First-principles data

| Crystal | Space group | System | Method | Result |
|---|---|---|---|---|
| ordered Ta0.5Nb0.5N | No. 12 | at 1.5 GPa | r²SCAN | electronic DOS in a window of about ±0.2 eV centered on the Fermi energy 0.299 states/eV per atom |
| LiZn2Pt | Fm-3m | - | SCAN | electronic DOS in a window of about ±0.2 eV centered on the Fermi energy 0.282 states/eV per atom; average electron speed at the Fermi level 10.68 10⁵ m/s |
| NbTiSiGe | No. 47 | - | WC | electronic DOS in a window of about ±0.2 eV centered on the Fermi energy 0.612 states/eV per atom; average electron speed at the Fermi level 4.589 10⁵ m/s |
| NbSTe | No. 186 | - | PBE+D3(BJ) | electronic DOS in a window of about ±0.2 eV centered on the Fermi energy 1.103 states/eV per atom |
| Ti2TaAl3 | No. 47 | +2% biaxial strain in the (100) plane | PBEsol | electronic DOS in a window of about ±0.2 eV centered on the Fermi energy 0.683 states/eV per atom; strain energy Es 10.51 meV atom⁻¹; average in-plane stress (σxx + σyy)/2 (tensile > 0) 5.332 GPa |
| SnAl2 | No. 71 | - | PBE | electronic DOS in a window of about ±0.2 eV centered on the Fermi energy 0.452 states/eV per atom; average electron speed at the Fermi level 13.90 10⁵ m/s |
| TaWN2 | No. 44 | +1.5% biaxial strain in the (001) plane, other dimensions held | PBE | electronic DOS in a window of about ±0.2 eV centered on the Fermi energy 0.371 states/eV per atom; average electron speed at the Fermi level 5.173 10⁵ m/s; strain energy Es 12.53 meV atom⁻¹; average in-plane stress (σxx + σyy)/2 (tensile > 0) 12.34 GPa |
| magnesium silicon arsenide | No. 166 | +3% biaxial strain in the (0001) plane, other dimensions held | rSCAN | electronic DOS in a window of about ±0.2 eV centered on the Fermi energy 0.453 states/eV per atom; average electron speed at the Fermi level 5.657 10⁵ m/s; strain energy Es 19.87 meV atom⁻¹; average in-plane stress (σxx + σyy)/2 (tensile > 0) 5.205 GPa |
| AlAg | R-3m | - | PBEsol | electronic DOS in a window of about ±0.2 eV centered on the Fermi energy 0.320 states/eV per atom; average electron speed at the Fermi level 10.07 10⁵ m/s |
| Li2AuGe | No. 216 | - | WC | electronic DOS in a window of about ±0.2 eV centered on the Fermi energy 0.266 states/eV per atom; average electron speed at the Fermi level 9.467 10⁵ m/s |
| Fe2PBr | No. 160 | - | PBE | electronic DOS in a window of about ±0.2 eV centered on the Fermi energy 1.083 states/eV per atom; average electron speed at the Fermi level 1.271 10⁵ m/s; spin polarization near the Fermi level -69.06 %; largest atomic spin magnetic moment 2.930 Bohr magnetons |
| MoSi2-type TaNi2 | - | +0.75% biaxial strain in the (100) plane | PBE+SOC | electronic DOS in a window of about ±0.2 eV centered on the Fermi energy 0.488 states/eV per atom; average electron speed at the Fermi level 3.799 10⁵ m/s |